Calculations on a 3-atom Mo cluster on TiN(111), with a full layer of NH in the places of the next N (unreacted with the surface) with r2SCAN+rVV10 (remark: this method missed its lab check; rests on an intact structure that is metastable against reacting with the surface; an idealized termination) yield an energy of the heaped or upright form less the flat-lying form of -0.95 eV. With harmonic transition-state theory on rev-vdW-DF2, we obtain for the reaction WH* → W* + H* on W(110) (remark: this method missed its lab check on barriers) a decadic logarithm of the forward rate coefficient in s⁻¹ at 200 °C of 11.9, a decadic logarithm of the forward rate coefficient in s⁻¹ at 300 °C of 12.1, a decadic logarithm of the forward rate coefficient in s⁻¹ at 400 °C of 12.3 and a log10(k$_{rev}$/s⁻¹) at 300 °C, per site at unit coverages of 10.0. Calculations on Pt_S in free-standing monolayer 2H-MoS$_{2}$ with HSE06 hybrid DFT (remark: a hybrid suits the metal reservoir poorly; not checked against measurements) yield a formation energy when neutral (from fcc Pt and α-S) of 2.90 eV. With HSE06 hybrid DFT, we obtain for a B substitutional on Ga (B$_{\mathrm{Ga}}$) in zinc indium gallium oxide ZnInGaO$_{4}$ [R3m, no. 160] a d$_{min}$(B–O), q = +2 of 1.45 Å, an off-center distance of the B dopant, charge state +2 of 0.50 Å, a d$_{min}$(B–O), q = +1 of 1.48 Å, an off-center distance of the B dopant, charge state +1 of 0.45 Å, a d$_{min}$(B–O), q = 0 of 1.48 Å and an off-center distance of the B dopant, charge state 0 of 0.44 Å. With rev-vdW-DF2, we obtain for PH adsorbed on Al-terminated θ-CuAl2(001) (remark: this method missed its lab check) a formation energy with PH$_{3}$(g) and H$_{2}$(g) as reference states of -1.21 eV. Calculations on the reaction [C5H4N]* + Ru(tmm)(CO)3 → [C5H4N]Ru(tmm)(CO)2* + CO (Ru(tmm)(CO)3 = tricarbonyl(trimethylenemethane)ruthenium) at a full inhibitor layer of pyridine (bound by pyridine → C5H4N* + ½ H2; 4.6 per nm²) on clean (110) surface of molybdenum (1.54 nm² cell, gas at 10 Pa) with transition-state theory on optB88-vdW//r2SCAN+rVV10 (remark: not checked against measurements; from a constrained structure, not a true saddle; with estimated vibrations) yield a log10 k$_{fwd}$ (k$_{fwd}$ in s⁻¹, adsorbed reactant) at 250 °C of -34.4. With ωB97M-V//ωB97X-D3(BJ), we obtain for the gas-phase dissociation Hf(vinyl)4⁻ → Hf(vinyl)3⁻ + C2H3 (remark: not checked against measurements) a ΔE$_{diss}$(0 K) of 3.75 eV. Calculations on the gas-phase ion-pair formation e⁻ + BCl2(NHtBu) → BCl(NHtBu)⁺ + Cl⁻ + e⁻ with ωB97M-V//ωB97X-D3(BJ) (remark: not checked against measurements) yield a thermodynamic threshold (T = 0 K) of 7.73 eV. With ωB97M-V/SMD//B3LYP-D4 with no outer waters, we obtain for the [Cu(NH$_{3}$)$_{2}$]⁺ cation in water (linear, singlet) an E$_{HOMO}$ of -9.398 eV, a LUMO eigenvalue (state may have diffuse character) of 0.705 eV, a gas-to-solution transfer energy (continuum solvent model) of -248.5 kJ mol⁻¹ and a dipole moment about the center of mass of 0.02 D. Calculations on the gas-phase ion-pair dissociation e⁻ + WH$_{2}$Cl → WH$_{2}$⁺ (rearranged) + Cl⁻ + e⁻ with r2SCAN-D4//ωB97X-D3(BJ) (remark: not checked against measurements) yield a thermodynamic threshold (T = 0 K) of 9.36 eV. Calculations on breakdown of CH$_{2}$C(C)CCCH already adsorbed on ruthenium (10$\bar{1}$5) into CH$_{2}$C(C)C* and CHC* with optB88-vdW//rev-vdW-DF2 (remark: the same calculation in rev-vdW-DF2 missed its lab check) yield an E$_{a}$ from the adsorbed reactant of 1.07 eV. Calculations on the reaction O-H* + hexyne → O-(hexyne·H)* (hexyne = 3-hexyne) on β-Si$_{3}$N$_{4}$(0001) slab carrying 6.0 OH and 6.0 NH surface groups per nm² (1.50 nm² cell) with ωB97M-V//r2SCAN+rVV10 (remark: not checked against measurements; the slab has a lower form) yield a reaction energy to the adsorbed products relative to the separated reactants (annealed surface) of -1.47 eV. Calculations on a Cl atom (in Cl3Hf; bonded to Hf; one of 3 alike) of the adsorbed product of the step Si-H* + HfCl4 → Si-HfCl3* + HCl on Si(100)-(2×1):H with H–Si–Si–H dimers (coverage 0.85 per nm²) with r2SCAN on r2SCAN+rVV10 geometries (remark: the product may have lower forms; less sure, as electrons probably drifted into a level that the hole pulls down) yield a net Bader charge of the core-ionized chlorine atom, core-hole charge included of 0.10 e and a gain in QTAIM electron population of the adsorbate due to the core hole (exaggerates the charge transfer) of 0.31. Calculations on H$_{3}$PO$_{4}$-assisted hydrolysis of the Si–O bond in the SiO$_{2}$ cluster model SiF$_{3}$-OSi(OH)$_{3}$ in aqueous solution (3 further explicit waters, etchant at 1 mol/L, associative path) with ωB97M-V/C-PCM//B3LYP-D4 (remark: this method missed its lab check; the change with temperature is unreliable) yield a log10 k (Eyring, per bond, k in s⁻¹, 80 °C, 1 M etchant) of 3.8 and a log10 k (Eyring, per bond, k in s⁻¹, 160 °C, 1 M etchant) of 3.3. With r2SCAN+rVV10, we obtain for a 5-layer stack of BN in Ab Bc Ab Ba Cb stacking (sites lettered from the bottom, anions in capitals) (remark: not checked against measurements) an average electrostatic potential at the atoms of layer 2 relative to those of layer 1 (layers numbered from the bottom) of 139.0 mV, an areal density of electrons transferred upward from layer 1 to layer 2 of -3.29 ×10¹² cm⁻², an average electrostatic potential at the atoms of layer 3 relative to those of layer 2 (layers numbered from the bottom) of -115.5 mV, an areal density of electrons transferred upward from layer 2 to layer 3 of 3.24 ×10¹² cm⁻², an average electrostatic potential at the atoms of layer 4 relative to those of layer 3 (layers numbered from the bottom) of -6.5 mV and an areal density of electrons transferred upward from layer 3 to layer 4 of -0.01 ×10¹² cm⁻². With optB88-vdW//rev-vdW-DF2, we obtain for the reaction Ir(Me-amd)(CO)* → Ir(CO)* + Me-amd* on Al/Ir-terminated IrAl(110) (Me-amd: N,N'-dimethylacetamidinate) (remark: the same calculation in rev-vdW-DF2 missed its lab check) an E$_{a}$ from the adsorbed reactant of 0.47 eV. With r2SCAN on r2SCAN+rVV10 geometries, we obtain for a surface Hf atom (bonded to 6 O, and to Cl of the adsorbate; 1.3 Å below the adsorbate-free surface's top heavy atom) beside reacted Si(nPr)Cl3 (split into C3H7Cl2Si (on O) and Cl (on Hf)) on amorphous HfO$_{2}$ with 6.7 OH groups/nm² (coverage 0.84 per nm²) (remark: one small patch, and a learned potential made the glass; other products may be lower) a net Bader charge of the hafnium atom in the ground state of 2.66 e and a net Bader charge of the core-ionized hafnium atom, core-hole charge included of 2.78 e. Calculations on the appearance of H⁺ from gaseous SnH$_{2}$(NH$_{2}$)$_{2}$ under electron impact (co-products: SnH(NH$_{2}$)$_{2}$ + 2 e⁻) with CCSD(T)//ωB97X-D3(BJ) (remark: not checked against measurements) yield a thermodynamic threshold (T = 0 K) of 16.69 eV. Calculations on the formation of [Ru(CH$_{2}$N$_{4}$)(OH)(H$_{2}$O)$_{4}$]²⁺ from [Ru(H$_{2}$O)$_{6}$]³⁺ and CHN$_{4}$⁻ in aqueous solution with release of H$_{2}$O (ligand, in any protonation state: tetrazolate) with r2SCAN-D4/SMD//B3LYP-D4 with no outer waters (remark: the same calculation in ωB97M-V/SMD missed its lab check; the method's mean absolute error on like measurements is 8.8 log units) yield a log10 of the association constant at 25 °C of 23.8. With detailed balance with unit sticking on RPBE//rev-vdW-DF2, we obtain for Al(C2H5)Br2 adsorbed on Al/Sc-terminated Al3Sc(111) (remark: the same calculation in rev-vdW-DF2 missed its lab check on binding energies; some starts fell apart, so it may be short-lived) a common logarithm of the desorption rate coefficient k$_{des}$ in s⁻¹ at 200 °C of 8.4, a common logarithm of the desorption rate coefficient k$_{des}$ in s⁻¹ at 300 °C of 9.9 and a common logarithm of the desorption rate coefficient k$_{des}$ in s⁻¹ at 400 °C of 11.0. With HISS, we obtain for a Ga dangling bond back-bonded to three N atoms near the interface of SiO$_{2}$ on the polar faces of Al$_{0.25}$Ga$_{0.75}$N (0.6 Å into the Al0.25Ga0.75N from interface 1, the metal face, (0001), of Al0.25Ga0.75N against SiO2, total charge 0, reaction: among the atoms of Ga• + HF, a step that breaks O-H and forms O-H) (remark: one path at one site in one model; a more direct path may be much lower; the reactants have a lower arrangement; not checked against measurements) an activation energy of the forward reaction of 1.35 eV. Calculations on interstitial C in ferroelectric LiNbO3 [R3c] with HSE06 hybrid DFT (remark: this charge state isn't settled) yield a d$_{min}$(C–O), q = +4 of 1.27 Å, a d$_{min}$(C–O), q = +3 of 1.28 Å, a d$_{min}$(C–O), q = +2 of 1.41 Å and a d$_{min}$(C–O), q = 0 of 1.42 Å. Calculations on ion-pair production in the gas phase (e + GaH(OH$_{2}$) → Ga(OH$_{2}$)⁺ + H⁻ + e) with B2GP-PLYP-D3(BJ)//ωB97X-D3(BJ) (remark: not checked against measurements) yield a thermodynamic threshold (T = 0 K) of 7.35 eV. Calculations on the gas-phase reaction CH3CH2SH + Si(NH2)4 → NH3 + Si(NH2)3(SCH2CH3) (second reactant: a molecular model of an amino group; surface modeled: silicon nitride) with CCSD(T)//ωB97X-D3(BJ) (remark: not checked against measurements) yield a ΔH of reaction at 298 K of 8.8 kJ mol⁻¹. Calculations on CH$_{2}$NH$_{2}$(ads) → CH$_{2}$NH(ads) + H(ads) on Si-terminated RhSi(011) (MnP type, axes b < a < c) with harmonic transition-state theory on optB88-vdW//rev-vdW-DF2 (remark: the same calculation in rev-vdW-DF2 missed its lab check on barriers) yield a decadic logarithm of the forward rate coefficient in s⁻¹ at 200 °C of 4.6, a decadic logarithm of the forward rate coefficient in s⁻¹ at 300 °C of 6.0, a decadic logarithm of the forward rate coefficient in s⁻¹ at 400 °C of 7.0 and a log10(k$_{rev}$/s⁻¹) at 300 °C, per site at unit coverages of 6.4. With LAK on r2SCAN geometries, we obtain for an O atom (bonded to 1 In and 2 Ga; 3.13 Å from the defect) at an O vacancy (charge 0; the missing O was bonded to 1 In and 2 Ga; nearest metals Ga at 1.6 Å, Ga at 1.7 Å, In at 2.2 Å, In at 3.3 Å and Ga at 3.5 Å) in amorphous ternary oxide containing indium and gallium in a mole ratio of 1 to 2 (remark: such values missed their lab check; a learned potential made the glass) a ¹⁷O quadrupole coupling C_Q (eQV_zz/h) of 4.39 MHz. With ωB97X-D3(BJ), we obtain for the saddle point for gas-phase formation of MoO$_{2}$(SiH$_{2}$Br)Br from MoO$_{2}$Br$_{2}$ and SiH$_{2}$ by insertion (singlet path, step 2 of 2) an imag. freq. (abs. value) of 75 1/cm and a sum of Hirshfeld charges on the atoms of the first reactant of -0.09 e. With DD-RSH-CAM, we obtain for B on S's site in Ge4Se3S [P-1] (an ordered alloy) a (−1/+1) charge transition level above the VBM of 0.36 eV, a (−1/+1) charge transition level below the CBM of 1.06 eV, a (−2/−1) charge transition level above the VBM of 0.73 eV, a (−2/−1) charge transition level below the CBM of 0.69 eV, a (−3/−2) charge transition level above the VBM of 0.97 eV and a (−3/−2) charge transition level below the CBM of 0.45 eV. Calculations on HBr adsorbed on amorphous SiO2 with 2.1 OSiMe3 and 2.1 OH per nm² (coverage 0.69 per nm², intact) with r2SCAN+rVV10 (remark: one small patch, and a learned potential made the glass; the surface is metastable, as it has a lower form) yield a Bader charge on the adsorbate (net, positive for electron loss) of -0.02 e and a vacuum level shift ΔE$_{vac}$ due to adsorption of 0.19 eV. Calculations on the reaction GeH2* → GeH* + H* (decomposition of an adsorbed fragment; the group's H moves to a surface Ge atom that is bonded to its site) bridging neighbouring atoms of two dimers in one row (Si and Si) on otherwise clean Si0.5Ge0.5(001)-2×1, strained to the lattice of Si (−2.0%) (2.36 nm² cell) with HSE06-D3(BJ)//r2SCAN+rVV10 (remark: not checked against measurements; a state with two lone dangling bonds may have a lower, spin-polarized form; one random arrangement of the alloy; other bonds change too) yield an energy change of the reaction of -0.22 eV. Calculations on the gas-phase reaction GeCl4(NH2Me) → GeCl4 + MeNH2 with ωB97M(2)//PBE0-D3(BJ) (remark: not checked against measurements) yield a bond dissociation enthalpy at 298 K of 30.1 kJ mol⁻¹. Calculations on rutile TiO$_{2}$ ((110) film strained 50% of the way to the lattice of WO2, space group Imma, the ideal rutile cell's axes a ≤ b) with DFT-LDA (remark: the same calculation in PBEsol on the r2SCAN+rVV10 structure missed its lab check) yield a high-frequency dielectric constant along a of 6.85, a b-axis optical permittivity of 6.85 and an ε$_{∞}$ along c of 8.57.